Computed values

wurtzite GaN (P63mc), Fe on Ga's site next to interstitial N, charge 0, spin 2, about Cs symmetry, nucleus: Ga with 4 N at 1.86 to 1.92 Å, 3.49 Å from the atom with the most spin | DD-PBE0 on HSE06 geometries (remark: the isotropic part lacks core polarization) | A_iso(⁶⁹Ga): -16.5 MHz | axial hyperfine coupling constant b of ⁶⁹Ga (with A∥ = a + 2b): -2.00 MHz